DFT results

IrNiGe2Si2 (space group R-3m), neutral nickel vacancy defect (v(Ni)), 24-atom simulation cell by DFT (LDA) → DOS within ~0.4 eV of E_F 0.313 states/eV per atom
MnFe15 (space group Pm-3m), neutral iron vacancy defect (v(Fe)) (site 1 of 4), 32-atom simulation cell by DFT-r2SCAN → DOS within ~0.4 eV of E_F 0.745 states/eV per atom, DOS spin polarization near E_F -61.10 %, total spin magnetic moment of the cell 84.45 Bohr magnetons, maximum site-projected spin moment 3.479 Bohr magnetons
(001)-oriented Pb2O3 surface (space group Pnma), t_film = 5.9 Å by WC → E_vac − E_CBM 3.77 eV
Y3AuZn2 (space group P-3m1) by DFT-PBEsol → DOS within ~0.2 eV of E_F 0.804 states/eV per atom, Hill shear modulus 32.70 GPa, VRH-averaged elastic modulus E 85.87 GPa, C11 126.5 GPa, C12 55.30 GPa, C13 49.65 GPa
Fr2PtTe2 (space group Immm) by DFT-r2SCAN → unit-cell edge length a 4.079 Å, b lattice parameter 8.561 Å, cell parameter along the c axis 11.54 Å
Ta15Ru (space group Pm-3m), neutral tantalum vacancy defect (v(Ta)) (site 2 of 4), 32-atom simulation cell by DFT-r2SCAN → average outward displacement of the defect's nearest neighbors -0.114 Å, maximum host-atom displacement Δr_max 0.114 Å
Re4Al11 (space group P-1), neutral rhenium-on-aluminum antisite defect (Re(Al)) (site 5 of 6), supercell of 30 atoms, under rhenium-rich conditions by MACE-MPA-0 (machine-learned potential) → defect formation energy 0.70 eV
SiC (space group P3m1) by DFT-r2SCAN → onset of the high-absorption region (α ≥ 10/μm) 5.067 eV, reflectance at 589 nm 20.35 %, index of refraction at 589 nm 2.644, k (589 nm) 0.000, index of refraction at 193 nm 3.891, k (193 nm) 1.157; vs measured: SiC (P63mc): refractive index = 2.68 (single crystal, single value for birefringent crystal)